cubic Mg3P2 (Pn-3m), (111) slab, thickness t = 6.9 Å / PBEsol / surface energy 0.47 J/m2
orthorhombic TiSnS4 (Imma), (110) slab, thickness t = 10.0 Å / RPBE (remark: doubtful: it includes the strain energy of another functional's geometry) / surface energy 0.08 J/m2
cubic AlN (F-43m), (110) slab, thickness t = 13.9 Å / r2SCAN / surface energy 2.52 J/m2
fluorite-type LaH2 (Fm-3m), (111) slab, thickness t = 9.7 Å / MACE-MPA-0 (machine-learned potential) / surface energy 0.66 J/m2
hexagonal BaMoS3 (P63/mmc), (10-10) slab, thickness t = 11.5 Å / PBEsol / surface energy 0.31 J/m2
Fe2P-type Pt2Ge, (10-10) slab, thickness t = 11.7 Å / PBE (remark: doubtful: it includes the strain energy of another functional's geometry) / surface energy 1.32 J/m2
tetragonal KNaH2 (P4/mmm), (110) slab, thickness t = 12.8 Å / LDA / surface energy 0.16 J/m2
K2NaCl3 (I4/mmm), (110) surface, 6.2 Å film / PET-OMat-S (machine-learned potential) / surface energy 0.10 J/m2
cubic ZrSiO4 (F-43m), (110) slab, thickness t = 11.7 Å / PBE / surface energy 1.40 J/m2
trigonal LiAg2 (P-3m1), (0001) slab, thickness t = 13.6 Å / PBE+D3 / surface energy 1.06 J/m2
Ge2SbAuTe5 (P3m1), (11-20) surface, 8.5 Å film / PBE / surface energy 0.19 J/m2
rhombohedral Sr2OS (R-3m), (11-20) slab, thickness t = 3.9 Å / PBEsol / surface energy 0.59 J/m2